bare MgO(100), ordered monolayer of the thiol C6H6S (R-SH → RS* + H*, R = phenyl, H* on a surface anion), 3.25 molecules per nm², 2 per cell; r²SCAN+rVV10 on rev-vdW-DF2 geometries (remark: not checked against measurements; protons moved, so the layer isn't quite the equation's product); ΔE_rxn per molecule (vs uncoated surface + gas, negative if favourable): -1.00 eV
clean α-Al2O3(1-102) surface, ordered monolayer of the carboxylic acid C13H26O2 (R-COOH → RCOO* + H*, R = dodecyl, H* on a surface anion), 2.74 molecules per nm², 2 per cell; r²SCAN+rVV10 on rev-vdW-DF2 geometries (remark: not checked against measurements); ΔE_rxn per molecule (vs uncoated surface + gas, negative if favourable): -4.04 eV
bare anatase TiO2(101) slab, ordered monolayer of the carboxylic acid C7HF5O2 (R-COOH → RCOO* + H*, R = pentafluorophenyl, H* on a surface anion), 2.07 molecules per nm², 2 per cell; rev-vdW-DF2 (remark: not checked against measurements); ΔE_rxn per molecule (vs uncoated surface + gas, negative if favourable): -1.63 eV; areal reaction energy ΔE/A (uncoated surface and gas as reference, ΔE < 0 favorable): -3.4 eV/nm²
uncoated TiN(100) substrate, ordered monolayer of the carboxylic acid C12H24O3 (R-COOH → RCOO* + ½ H2, R = 11-hydroxyundecyl), 4.48 molecules per nm², 2 per cell; optB88-vdW on rev-vdW-DF2 geometries (remark: not checked against measurements); ΔE_rxn per molecule (vs uncoated surface + gas, negative if favourable): -3.81 eV
bare rutile SnO2(110), ordered monolayer of the phosphonic acid C7H9O3P (R-PO(OH)2 → RPO3H* + H*, R = benzyl, H* on a surface anion), 3.11 molecules per nm², 2 per cell; r²SCAN+rVV10 on rev-vdW-DF2 geometries (remark: not checked against measurements; sensitive to the slab's thickness; a proton has passed between the heads, so the equation gives their average form); ΔE_rxn per molecule (vs uncoated surface + gas, negative if favourable): -4.00 eV
clean Ru(0001), ordered monolayer of the phosphonic acid C18H39O3P (R-PO(OH)2 → RPO3H* + ½ H2, R = octadecyl), 3.97 molecules per nm², 1 per cell; r²SCAN+rVV10 on rev-vdW-DF2 geometries (remark: not checked against measurements); ΔE_rxn per molecule (vs uncoated surface + gas, negative if favourable): -3.83 eV; substrate work function before coating: 5.17 eV
bare NiAl(110), ordered monolayer of the alkyne C8H6 (R-C≡CH → RCC* + ½ H2, R = phenyl), 4.33 molecules per nm², 2 per cell; optB88-vdW on rev-vdW-DF2 geometries (remark: not checked against measurements); ΔE_rxn per molecule (vs uncoated surface + gas, negative if favourable): -1.48 eV
bare Ir(111), ordered monolayer of the carboxylic acid C7H6O2 (R-COOH → RCOO* + ½ H2, R = phenyl), 3.93 molecules per nm², 2 per cell; r²SCAN+rVV10 on rev-vdW-DF2 geometries (remark: not checked against measurements; a thicker slab probably binds a little more strongly); ΔE_rxn per molecule (vs uncoated surface + gas, negative if favourable): -1.36 eV
clean Rh(111), ordered monolayer of the carboxylic acid C12H24O3 (R-COOH → RCOO* + ½ H2, R = 11-hydroxyundecyl), 4.6 molecules per nm², 2 per cell; optB88-vdW on rev-vdW-DF2 geometries (remark: not checked against measurements); ΔE_rxn per molecule (vs uncoated surface + gas, negative if favourable): -2.26 eV
clean Ag(111), ordered monolayer of the phosphonic acid C8H19O3P (R-PO(OH)2 → RPO3* + H2, R = octyl), 4.63 molecules per nm², 1 per cell; r²SCAN+rVV10 on rev-vdW-DF2 geometries (remark: not checked against measurements); ΔE_rxn per molecule (vs uncoated surface + gas, negative if favourable): -0.55 eV; substrate work function before coating: 4.53 eV
bare RuAl(110), ordered monolayer of the thiol C11H24OS (R-SH → RS* + ½ H2, R = 11-hydroxyundecyl), 3.19 molecules per nm², 2 per cell; r²SCAN+rVV10 on rev-vdW-DF2 geometries (remark: not checked against measurements; r2SCAN+rVV10's magnetism here may be an artefact); ΔE_rxn per molecule (vs uncoated surface + gas, negative if favourable): -3.19 eV; substrate work function before coating: 4.81 eV
bare Mo(110), ordered monolayer of the alcohol C8H18O (R-OH → RO* + ½ H2, R = octyl), 4.09 molecules per nm², 2 per cell; rev-vdW-DF2 (remark: not checked against measurements); ΔE_rxn per molecule (vs uncoated surface + gas, negative if favourable): -2.29 eV; areal reaction energy ΔE/A (uncoated surface and gas as reference, ΔE < 0 favorable): -9.4 eV/nm²; substrate work function before coating: 4.84 eV
hydroxylated monoclinic HfO2(-111) with terminal and bridging OH densities of 2.3 and 2.3 nm⁻² respectively, ordered monolayer of the silanetriol C18H40O3Si (O-H* + R-Si(OH)3 → O-Si(OH)2R* + H2O, R = octadecyl), 2.29 molecules per nm², 1 per cell; BEEF-vdW on rev-vdW-DF2 geometries (remark: not checked against measurements; the silanes aren't cross-linked; protons moved, so the layer isn't quite the equation's product; includes a rearrangement of the surface); ΔE_rxn per molecule (vs uncoated surface + gas, negative if favourable): -2.39 eV
bare Co(0001), ordered monolayer of the phosphonic acid C10H6F17O3P (R-PO(OH)2 → RPO3* + H2, R = 1H,1H,2H,2H-perfluorodecyl), 3.17 molecules per nm², 1 per cell; optB88-vdW on rev-vdW-DF2 geometries (remark: not checked against measurements); ΔE_rxn per molecule (vs uncoated surface + gas, negative if favourable): -2.53 eV
bare hexagonal La2O3(0001), ordered monolayer of C6H6O (R-OH → RO* + H*, R = phenyl, H* on a surface anion), 4.99 molecules per nm², 2 per cell; rev-vdW-DF2 (remark: not checked against measurements; includes a rearrangement of the surface); ΔE_rxn per molecule (vs uncoated surface + gas, negative if favourable): -1.65 eV; areal reaction energy ΔE/A (uncoated surface and gas as reference, ΔE < 0 favorable): -8.2 eV/nm²
clean wurtzite ZnO(10-10), ordered monolayer of the amine C12H27N (R-NH2 → RNH2*, R = dodecyl), 2.98 molecules per nm², 1 per cell; optB88-vdW on rev-vdW-DF2 geometries (remark: not checked against measurements); ΔE_rxn per molecule (vs uncoated surface + gas, negative if favourable): -2.86 eV